DFT results

r2SCAN+rVV10 run on calcium titanium oxide (Ca4Ti4O11) in P1, (-111) face finished: surface energy = 1.38 J/m²
r2SCAN run on Hf2Ni4Cu3 intermetallic in C2/m, (001) face, NM calculation finished: surface energy = 1.96 J/m²